First-principles data

[harmonic transition-state theory on rev-vdW-DF2] reaction SiH4* → SiH3* + H* on Si-terminated PtSi(011) (axes b < a < c) precovered with 3.8 CH3 per nm², surface cell area 1.58 nm² (remark: this method missed its lab check on clean surfaces' barriers): log10 of the forward rate constant in s⁻¹ (200 °C) = 5.7, log10 of the forward rate constant in s⁻¹ (300 °C) = 6.6, log10 of the forward rate constant in s⁻¹ (400 °C) = 7.3, log10 of the backward rate constant in s⁻¹ (300 °C, per site at unit coverages) = -2.8, log10 of the reaction probability per collision from the gas (300 °C, if the layer doesn't block it) = -5.0
[DFT-PBEsol] CdTe (F-43m), (100) biaxial tension, equal in-plane strains, zero out-of-plane normal stress: mean in-plane true stress (at 12% biaxial strain) = 3.48 GPa, mean in-plane true stress (at 14% biaxial strain) = 3.96 GPa, mean in-plane true stress (at 16% biaxial strain) = 4.58 GPa, mean in-plane true stress (at 18% biaxial strain) = 5.18 GPa
[PBEsol on HSE06 geometries] amorphous Al2O3 on amorphous InGaZnO4, O vacancy with added 2 F (charge 0; 2.3 Å into the amorphous Al2O3 from the interface; nearest its centre are F at 1.0 Å, F at 1.3 Å and Al at 1.6 Å) in a stack (remark: atoms' shifts narrowly missed their lab check; one small model of the interface): initial-state O 1s binding-energy shift caused by the defect (one atom 3.4 Å from the defect's centre) = 0.18 eV, initial-state O 1s binding-energy shift caused by the defect (one atom 3.5 Å from the defect's centre) = 0.08 eV, initial-state Al 2p binding-energy shift caused by the defect (one atom 3.7 Å from the defect's centre) = -0.22 eV, initial-state O 1s binding-energy shift caused by the defect (one atom 3.7 Å from the defect's centre) = -0.20 eV, initial-state O 1s binding-energy shift caused by the defect (one atom 3.8 Å from the defect's centre) = -0.50 eV, initial-state Ga 2p binding-energy shift caused by the defect (one atom 4.0 Å from the defect's centre) = 0.11 eV
[DFT-r2SCAN] amorphous InGaZnO4, O atom (bonded to 1 In, 1 Ga and 2 Zn; 2.88 Å from the defect) at an O vacancy holding one H (charge -1; as H on metal; the missing O was bonded to 1 In, 2 Ga and 1 Zn; nearest metals Zn at 1.9 Å, Ga at 1.9 Å, In at 2.5 Å, Ga at 2.9 Å and Ga at 3.1 Å) (remark: such values missed their lab check; a learned potential made the glass; it may ionize in a larger cell; metals trap two of the electrons, and in HSE06 such forms are almost never as stable as charge +1; includes a lasting rearrangement of the glass): quadrupole coupling C_Q of ¹⁷O = 2.38 MHz, field-gradient asymmetry η = 0.39
[r2SCAN-D4/SMD//B3LYP-D4] the aqueous cleavage of the Si-O bond of Si(OH)F2-OSi(OH)3 (a cluster model of SiO2) by HF with H3PO4, 3 further explicit waters, etchant at 1 mol/L, its parts already together, an alternative to the lowest path found, associative path (remark: this method missed its lab check): Gibbs energy barrier at 25 °C (largest rise from the reactants or any minimum reached first) = 33.1 kJ/mol
[HSE06 on r2SCAN geometries] a-GaZnO (Ga:Zn = 1:5), O atom (bonded to 1 Ga and 2 Zn; 3.40 Å from the defect) at an O vacancy (charge 0; the missing O was bonded to 2 Ga and 1 Zn; nearest metals Ga at 1.3 Å, Ga at 1.5 Å, Zn at 2.6 Å, Zn at 3.1 Å and Zn at 3.1 Å) (remark: such values missed their lab check; a learned potential made the glass): quadrupole coupling C_Q of ¹⁷O = 4.18 MHz
[RPBE//r2SCAN+rVV10] hydroxylated monoclinic ZrO2(-111) surface bearing 4.5 bridging OH per nm², reaction O-Ti(NMe2)3* + H2O → O-Ti(NMe2)2(OH)* + HNMe2 (co-reactant's ligand exchange; following O-H* + Ti(NMe2)4 → O-Ti(NMe2)3* + HNMe2; the grafted Ti is bonded to two O of the surface), 1.33 nm² supercell (remark: not checked against measurements; includes a rearrangement after desorption): desorption energy of the gaseous product = -1.13 eV
[DFT-PBEsol] diffusion of the interstitial H along the coincidence interface of tetragonal MoSi2(110) with β-Si3N4(0001), commensurate 3:1 interface supercell, rotated 29.9°, Si3N4 strained 3.1%/2.8% (remark: the same calculation in r2SCAN missed its lab check; an idealized interface; some host atoms leave their sites in the lowest form): migration barrier (along [-111]) = 1.45 eV, migration barrier (in the plane, perpendicular to [-111]) = 1.45 eV, migration barrier in the easiest direction minus the bulk's = 1.02 eV, migration barrier in the easiest direction minus the bulk's, plus the segregation energy = -0.76 eV
[DFT-r2SCAN] amorphous In-Ga-Zn oxide (In:Ga:Zn = 1:4:1), In atom (bonded to 6 O; 3.97 Å from the defect) at an O vacancy (charge 0; the missing O was bonded to 3 Ga; nearest metals Ga at 1.2 Å, Ga at 1.7 Å, Ga at 3.0 Å, Zn at 3.1 Å and Ga at 3.5 Å) (remark: not checked against measurements; a learned potential made the glass; with the core hole its sign may differ): initial-state In 1s binding-energy shift (relative to its element's mean in the defect-free film) = -0.03 eV, initial-state In 1s binding-energy shift (relative to the same atom without the defect) = 0.04 eV
[RPBE//r2SCAN+rVV10] Ru(10-10) with 1.1×10¹⁴ cm⁻² F adsorbed on the terrace, etch step *RuO2 + *F → RuO2F(g) (the Ru is an adatom, and takes F from the terrace), 0.92 nm² surface cell (remark: not checked against measurements; its electronic state is in doubt; r2SCAN+rVV10's magnetism here may be an artefact; the open-shell product is less sure): overall barrier (largest rise from any state to a later one, desorption included) = 4.83 eV
[PBE0-D3(BJ)/SMD//B3LYP-D4] aqueous cleavage of the Si-O bond of Si(CH3)(OH)2-OH (a cluster model of a low-k organosilicate) by OH⁻, with 3 extra explicit water molecules and 1 M etchant, via an associative route (remark: this method missed its lab check; the change with temperature is unreliable): log10 of the Eyring rate per bond in s⁻¹ (80 °C, 1 mol/L of etchant) = 3.1
[DFT-r2SCAN] NbSi2 (P6222), C40 structure, in tension along [2-1-10], other stresses relaxed: strain energy (at 15% tensile strain) = 237.4 meV/atom, strain energy (at 17.5% tensile strain) = 300.1 meV/atom, strain energy (at 20% tensile strain) = 363.1 meV/atom, strain energy (at 22.5% tensile strain) = 424.3 meV/atom